Crystal, Case, Functional, Remark, Energy of mixing from MoS2 and MoSe2 as such sheets [meV/atom]
Mo₃SeS₅, isolated sheet, PET-OMat-S (machine-learned potential), doubtful: the cell and its end members may not have kept one structure, -0.064
MoSeS, isolated sheet, rSCAN, doubtful: it includes the strain energy of another functional's geometry, -1.796
ordered MoSe₀.₅S₁.₅, isolated sheet, GFN1-xTB (tight binding), doubtful: the cell and its end members may not have kept one structure, -1.961